Computed values

Formula & System & Functional & Remark & Local s spin magnetization inside the PAW sphere [electrons] \\
\hline
low-density amorphous InGaZnO4 (5.24 g/cm³) & H atom (neighbours Zn at 1.54 Å (which has 3 O), In at 2.31 Å (6 O); nearest O at 2.47 and 2.55 Å) at an O vacancy with one H 4.1 Å away (charge 0; as H on metal; the missing O was bonded to 2 In and 1 Zn; the metals nearest to the vacant site are In at 1.8 Å, In at 1.9 Å, Zn at 2.2 Å, Zn at 2.5 Å and In at 3.5 Å) & HSE06 on r2SCAN geometries & a learned potential made the glass; this form is never the stable one in HSE06 & 0.002 \\